{"compound": "a-InGaZnO₄ at a low density of 5.24 g/cm³", "system": "O atom (neighbours Zn at 1.90 Å (which has 4 O), Ga at 1.92 Å (4 O), Zn at 2.02 Å (4 O), Zn at 2.04 Å (4 O)), defect-free, quenched sample 7, 1 eV broadening, energy scale calibrated to ZnO's measured peak", "method": "r²SCAN with half a core hole", "remark": "such values missed their lab check; a learned potential made the glass", "E_onset (O K-edge, σ = 0.25 Mb) [eV]": 532.81, "center of gravity of the O K-edge absorption from 528 to 548 eV [eV]": 539.12, "O K-edge NEXAFS peak energy (sole peak) [eV]": 537.3}
{"compound": "amorphous In-Ga-Zn oxide (In:Ga:Zn = 3:2:1)", "system": "O atom (neighbours Ga at 1.82 Å (which has 4 O), In at 2.08 Å (6 O), In at 2.14 Å (6 O)), defect-free, quenched sample 1, 1 eV broadening, energy scale calibrated to ZnO's measured peak", "method": "r²SCAN with half a core hole", "remark": "such values missed their lab check; a learned potential made the glass", "E_onset (O K-edge, σ = 0.25 Mb) [eV]": 531.67, "center of gravity of the O K-edge absorption from 528 to 548 eV [eV]": 538.82, "E_peak (O K-edge XAS, peak 1 of 4) [eV]": 534.3, "energy of the 2nd of 4 peaks in the O K-edge XANES [eV]": 537.0, "photon energy at the 3rd of 4 O K-edge absorption maxima [eV]": 539.1, "energy position of peak 4 of 4 in the O K-edge X-ray absorption near-edge structure [eV]": 546.0}
{"compound": "amorphous Ga-Zn-O with Ga:Zn = 5:1", "system": "O atom (neighbours Ga at 1.87 Å (which has 4 O), Ga at 1.96 Å (5 O), Ga at 2.00 Å (4 O), Ga at 2.25 Å (5 O); 2.92 Å from the defect) at an O vacancy (charge +2; the missing O was bonded to 3 Ga; nearest metals Ga at 2.3 Å, Ga at 2.3 Å, Ga at 2.9 Å, Ga at 3.0 Å and Zn at 3.3 Å), 1 eV broadening, energy scale calibrated to ZnO's measured peak", "method": "r²SCAN with a full core hole", "remark": "such values missed their lab check; a learned potential made the glass; includes a lasting rearrangement of the glass", "E_onset (O K-edge, σ = 0.25 Mb) [eV]": 532.31, "center of gravity of the O K-edge absorption from 528 to 548 eV [eV]": 538.94, "E_peak (O K-edge XAS, peak 1 of 2) [eV]": 537.0, "energy of the 2nd of 2 peaks in the O K-edge XANES [eV]": 541.0}
{"compound": "amorphous oxide with a metal composition of In:Ga:Zn = 1:4:1", "system": "O atom (neighbours Ga at 1.81 Å (which has 4 O), Zn at 1.94 Å (4 O), In at 2.01 Å (5 O)), defect-free, quenched sample 3, 1 eV broadening, energy scale calibrated to ZnO's measured peak", "method": "r²SCAN with a full core hole", "remark": "such values missed their lab check; a learned potential made the glass", "E_onset (O K-edge, σ = 0.25 Mb) [eV]": 531.99, "center of gravity of the O K-edge absorption from 528 to 548 eV [eV]": 538.78, "E_peak (O K-edge XAS, peak 1 of 2) [eV]": 535.9, "energy of the 2nd of 2 peaks in the O K-edge XANES [eV]": 538.4}